According to PET-OMat-S (machine-learned potential), rhombohedral BGa2InP4 [No. 160] (+1% biaxial strain in (0001), no Poisson relaxation) has a lowest zone-center optical phonon frequency (negative if imaginary) of 51.10 1/cm.
According to DFT-PBEsol, orthorhombic Co2Lu2Mn [No. 71] has a density of 10.82 g/cc, a mean nearest-neighbour (NN) spacing of 2.525 Å, a cell length a of 3.842 Å, a unit-cell edge length b of 5.084 Å, a c of 8.212 Å and an average distance from the Lu site to its 15 nearest neighbors of 3.037 Å.
According to DFT-HSE06, orthorhombic AgAl [No. 62] has a computed energy gap of 0.00 eV.
According to MACE-MPA-0+D3(BJ) (machine-learned potential), tetragonal MgO4Te [No. 82] has a bulk modulus B of 14 GPa.